Relaxed structures from a DFT study of these cases:
- the reaction Co(NH3)* + NH3(g) → Co(NH3)2* at the added Co atom (originally bonded to 4 Cl) on CoCl2(10-14) with one added CoCl2 unit
- the reaction Co(NH3)2* + 2 Cl* → CoCl2(NH3)2(g) at the added Co atom (originally bonded to 4 Cl) on CoCl2(10-14) with one added CoCl2 unit
- the reaction Co* + 2 Cl* → CoCl2(g) at the added Co atom (originally bonded to 4 Cl) on CoCl2(10-14) with one added CoCl2 unit
- the reaction Co* + 2 Cl* + 2 NH3(g) → CoCl2(NH3)2(g) at the added Co atom (originally bonded to 4 Cl) on CoCl2(10-14) with one added CoCl2 unit
- the etch reaction CoCl2(s) + 2 NH3(g) → CoCl2(NH3)2(g) of bulk CoCl2 (R-3m)
- the added Co atom (originally bonded to 4 Cl) carrying 1 NH3 on CoCl2(10-14) with one added CoCl2 unit
- the added Co atom (originally bonded to 4 Cl) carrying 2 NH3 on CoCl2(10-14) with one added CoCl2 unit

They can include metastable forms and reference structures, such as a clean host or a free molecule. Learned potentials proposed many of the starting structures, and made any amorphous part.

A slab (Cl50Co25H6N2, net moment 75 μB), relaxed in r2SCAN+rVV10 with the first 18 atoms held:
83
Lattice="12.6963 0 0 4.9352 11.6979 0 0 0 30" pbc="T T F"
Cl 12.586 0.162 6.004
Cl 2.826 2.115 6
Cl 5.766 4.064 6.002
Cl 8.706 6.013 6.003
Cl 11.646 7.96 6.004
Cl 14.584 9.909 6.005
Cl 7.898 0.851 6.411
Cl 10.836 2.801 6.411
Cl 13.774 4.753 6.413
Cl 4.016 6.702 6.414
Cl 6.955 8.65 6.414
Cl 9.894 10.598 6.411
Co 10.335 0.365 6.519
Co 13.272 2.317 6.518
Co 3.514 4.268 6.518
Co 6.454 6.216 6.52
Co 9.395 8.165 6.52
Co 12.332 10.114 6.519
Co 7.797 1.001 8.811
Cl 5.411 1.409 8.847
Co 10.728 2.967 8.821
Co 13.663 4.921 8.842
Co 3.903 6.871 8.841
Co 6.846 8.81 8.823
Co 9.795 10.75 8.811
Cl 10.198 0.575 8.856
Cl 13.131 2.535 8.854
Cl 8.346 3.355 8.862
Cl 3.37 4.488 8.856
Cl 11.286 5.316 8.893
Cl 6.309 6.431 8.855
Cl 14.22 7.269 8.92
Cl 9.256 8.372 8.857
Cl 4.464 9.213 8.894
Cl 12.199 10.315 8.858
Cl 7.413 11.159 8.861
Cl 7.717 1.103 11.248
Cl 9.732 10.864 11.248
Cl 0.061 0.017 11.267
Co 5.346 1.508 11.275
Cl 2.962 1.962 11.279
Cl 10.651 3.049 11.268
Co 8.27 3.433 11.308
Cl 5.856 3.88 11.28
Cl 13.595 4.989 11.295
Cl 8.773 5.796 11.268
Cl 3.867 6.959 11.296
Cl 6.799 8.918 11.27
Co 7.368 11.264 11.305
Co 11.201 5.396 11.351
Co 14.155 7.366 11.373
Cl 11.746 7.725 11.417
Co 4.423 9.321 11.353
Cl 14.761 9.724 11.418
Co 12.522 0.248 13.578
Co 2.759 2.173 13.597
Co 5.739 4.15 13.597
Co 8.654 6.103 13.58
Cl 5.252 1.649 13.733
Cl 8.111 3.586 13.741
Cl 12.254 10.236 13.672
Cl 7.289 11.467 13.74
Cl 10.986 5.49 13.796
Cl 14.082 7.474 13.764
Cl 4.419 9.559 13.799
Cl 10.27 0.533 13.86
Co 11.651 7.858 13.897
Cl 9.268 8.289 13.862
Co 14.677 9.864 13.899
Cl 13.231 2.371 14.165
Cl 3.503 4.284 14.178
Cl 6.423 6.275 14.166
H 9.814 11.44 15.542
H 7.149 1.26 15.566
H 8.689 0.767 15.771
H 9.661 9.836 15.783
Co 12.182 10.34 16.02
N 10.112 10.676 16.147
N 7.746 0.679 16.153
Cl 11.695 8.018 16.244
Cl 14.513 9.889 16.244
H 7.761 1.094 17.079
H 9.721 10.846 17.068

A slab (Cl50Co25H6N2, net moment 75 μB), relaxed in r2SCAN+rVV10 with the first 18 atoms held:
83
Lattice="12.6963 0 0 4.9352 11.6979 0 0 0 30" pbc="T T F"
Cl 12.586 0.162 6.004
Cl 2.826 2.115 6
Cl 5.766 4.064 6.002
Cl 8.706 6.013 6.003
Cl 11.646 7.96 6.004
Cl 14.584 9.909 6.005
Cl 7.898 0.851 6.411
Cl 10.836 2.801 6.411
Cl 13.774 4.753 6.413
Cl 4.016 6.702 6.414
Cl 6.955 8.65 6.414
Cl 9.894 10.598 6.411
Co 10.335 0.365 6.519
Co 13.272 2.317 6.518
Co 3.514 4.268 6.518
Co 6.454 6.216 6.52
Co 9.395 8.165 6.52
Co 12.332 10.114 6.519
Co 7.796 1.002 8.81
Cl 5.41 1.412 8.845
Co 10.73 2.966 8.821
Co 13.663 4.921 8.842
Co 3.903 6.871 8.842
Co 6.845 8.813 8.822
Co 9.795 10.751 8.811
Cl 10.197 0.575 8.856
Cl 13.133 2.535 8.853
Cl 8.345 3.356 8.86
Cl 3.369 4.488 8.857
Cl 11.286 5.315 8.891
Cl 6.308 6.432 8.856
Cl 14.22 7.269 8.92
Cl 9.254 8.374 8.857
Cl 4.464 9.214 8.897
Cl 12.198 10.316 8.859
Cl 7.413 11.161 8.863
Cl 7.715 1.104 11.247
Cl 9.733 10.868 11.249
Cl 0.063 0.019 11.265
Co 5.345 1.513 11.274
Cl 2.963 1.965 11.281
Cl 10.653 3.05 11.266
Co 8.27 3.437 11.303
Cl 5.855 3.883 11.282
Cl 13.594 4.991 11.296
Co 11.201 5.398 11.349
Cl 8.772 5.797 11.265
Cl 3.865 6.96 11.298
Cl 6.799 8.918 11.27
Co 7.371 11.263 11.308
Co 14.151 7.37 11.373
Cl 11.745 7.726 11.419
Co 4.423 9.32 11.356
Cl 14.761 9.725 11.42
Co 12.512 0.251 13.574
Co 2.752 2.171 13.6
Co 5.734 4.137 13.605
Co 8.651 6.097 13.579
Cl 5.257 1.65 13.738
Cl 8.118 3.586 13.733
Cl 12.241 10.235 13.673
Cl 7.29 11.47 13.741
Cl 10.986 5.487 13.796
Cl 14.081 7.478 13.764
Cl 4.42 9.566 13.799
Cl 10.26 0.536 13.852
Co 11.652 7.849 13.904
Cl 9.264 8.283 13.861
Co 14.67 9.87 13.898
Cl 13.224 2.369 14.167
Cl 3.499 4.278 14.185
Cl 6.419 6.261 14.175
H 9.818 11.438 15.536
H 7.089 1.256 15.625
H 8.646 0.78 15.721
H 9.645 9.839 15.797
Co 12.175 10.334 16.027
N 7.731 0.673 16.159
Cl 11.691 8.016 16.248
Cl 14.511 9.891 16.241
N 10.105 10.678 16.151
H 7.803 1.069 17.09
H 9.715 10.865 17.069

A slab (Cl50Co25H6N2, net moment 75 μB), relaxed in r2SCAN+rVV10 with the first 18 atoms held:
83
Lattice="12.6963 0 0 4.9352 11.6979 0 0 0 30" pbc="T T F"
Cl 12.586 0.162 6.004
Cl 2.826 2.115 6
Cl 5.766 4.064 6.002
Cl 8.706 6.013 6.003
Cl 11.646 7.96 6.004
Cl 14.584 9.909 6.005
Cl 7.898 0.851 6.411
Cl 10.836 2.801 6.411
Cl 13.774 4.753 6.413
Cl 4.016 6.702 6.414
Cl 6.955 8.65 6.414
Cl 9.894 10.598 6.411
Co 10.335 0.365 6.519
Co 13.272 2.317 6.518
Co 3.514 4.268 6.518
Co 6.454 6.216 6.52
Co 9.395 8.165 6.52
Co 12.332 10.114 6.519
Co 7.795 1.005 8.818
Co 10.731 2.953 8.818
Co 13.67 4.918 8.826
Co 3.909 6.867 8.844
Co 6.841 8.814 8.831
Co 9.792 10.755 8.819
Cl 10.196 0.569 8.857
Cl 5.413 1.41 8.863
Cl 13.135 2.53 8.853
Cl 8.347 3.358 8.868
Cl 3.375 4.485 8.856
Cl 11.283 5.305 8.863
Cl 6.31 6.432 8.858
Cl 14.231 7.272 8.902
Cl 9.248 8.376 8.853
Cl 4.458 9.211 8.915
Cl 12.198 10.322 8.856
Cl 7.411 11.161 8.872
Cl 0.045 0.003 11.282
Cl 7.728 1.105 11.262
Co 5.356 1.508 11.302
Cl 2.968 1.957 11.292
Cl 10.657 3.046 11.261
Co 8.282 3.446 11.31
Cl 5.881 3.891 11.288
Cl 13.598 5 11.268
Co 11.213 5.388 11.302
Cl 8.799 5.828 11.295
Cl 3.847 6.952 11.306
Cl 11.725 7.76 11.254
Cl 6.8 8.91 11.279
Cl 9.735 10.858 11.263
Co 7.36 11.262 11.317
Co 14.151 7.365 11.354
Co 4.407 9.314 11.378
Cl 14.721 9.708 11.471
Co 12.549 0.211 13.61
Co 2.777 2.156 13.622
Co 5.73 4.127 13.613
Co 8.686 6.039 13.631
Co 11.626 8.007 13.569
Cl 5.261 1.672 13.736
Cl 8.163 3.6 13.742
Cl 11.081 5.533 13.714
Cl 7.283 11.446 13.737
Cl 13.962 7.438 13.77
Cl 4.403 9.515 13.791
Cl 10.288 0.487 13.925
Cl 12.211 10.198 13.94
Co 14.625 9.857 13.969
Cl 13.239 2.358 14.152
Cl 3.494 4.294 14.162
Cl 6.443 6.261 14.153
Cl 9.393 8.189 14.205
H 7.114 0.983 15.397
H 8.701 1.147 15.71
N 7.807 0.915 16.139
H 10.604 9.641 16.26
Cl 14.689 9.688 16.309
H 7.601 1.633 16.828
N 11.173 9.636 17.103
Co 12.86 10.809 17.087
H 11.424 8.668 17.281
H 10.59 9.93 17.882
Cl 12.979 11.37 19.193

A slab (Cl50Co25H6N2, net moment 75 μB), relaxed in r2SCAN+rVV10 with the first 18 atoms held:
83
Lattice="12.6963 0 0 4.9352 11.6979 0 0 0 30" pbc="T T F"
Cl 12.586 0.162 6.004
Cl 2.826 2.115 6
Cl 5.766 4.064 6.002
Cl 8.706 6.013 6.003
Cl 11.646 7.96 6.004
Cl 14.584 9.909 6.005
Cl 7.898 0.851 6.411
Cl 10.836 2.801 6.411
Cl 13.774 4.753 6.413
Cl 4.016 6.702 6.414
Cl 6.955 8.65 6.414
Cl 9.894 10.598 6.411
Co 10.335 0.365 6.519
Co 13.272 2.317 6.518
Co 3.514 4.268 6.518
Co 6.454 6.216 6.52
Co 9.395 8.165 6.52
Co 12.332 10.114 6.519
Co 7.798 1.003 8.81
Co 10.736 2.951 8.811
Cl 8.35 3.359 8.847
Co 13.667 4.916 8.822
Co 3.906 6.87 8.843
Co 6.841 8.82 8.84
Co 9.784 10.761 8.821
Cl 10.202 0.568 8.859
Cl 5.416 1.412 8.861
Cl 13.137 2.525 8.856
Cl 3.373 4.484 8.854
Cl 11.283 5.305 8.862
Cl 6.308 6.437 8.858
Cl 14.225 7.265 8.895
Cl 9.247 8.381 8.854
Cl 4.463 9.218 8.921
Cl 12.193 10.322 8.856
Cl 7.403 11.162 8.893
Cl 7.736 1.114 11.248
Cl 10.656 3.053 11.249
Co 5.372 1.513 11.305
Cl 3.002 1.967 11.266
Co 8.284 3.456 11.276
Cl 5.903 3.912 11.282
Cl 13.589 4.999 11.269
Co 11.206 5.386 11.306
Cl 8.79 5.828 11.283
Cl 3.837 6.939 11.297
Cl 11.711 7.746 11.267
Cl 6.806 8.909 11.296
Cl 9.738 10.866 11.267
Co 14.14 7.345 11.353
Co 4.398 9.316 11.375
Cl 14.687 9.676 11.418
Co 7.362 11.271 11.352
Cl 5.003 11.675 11.418
Co 2.769 2.197 13.579
Co 5.704 4.12 13.602
Co 8.682 6.102 13.601
Co 11.592 8.053 13.579
Cl 10.256 0.49 13.682
Cl 5.292 1.715 13.74
Cl 8.194 3.592 13.734
Cl 11.05 5.539 13.743
Cl 13.922 7.44 13.797
Cl 4.326 9.426 13.765
Cl 7.359 11.508 13.796
Co 12.68 0.119 13.896
Cl 13.213 2.484 13.862
Co 14.589 9.81 13.895
Cl 12.204 10.24 13.86
Cl 3.479 4.322 14.165
Cl 6.454 6.223 14.201
Cl 9.359 8.23 14.162
H 7.845 1.704 15.541
H 10.08 3.179 15.531
H 7.667 0.102 15.778
H 11.622 2.722 15.788
Co 10.193 0.583 16.043
N 10.673 2.628 16.15
Cl 12.52 0.141 16.245
N 8.122 0.936 16.151
Cl 14.631 9.966 16.245
H 7.717 1.111 17.065
H 10.658 3.074 17.062
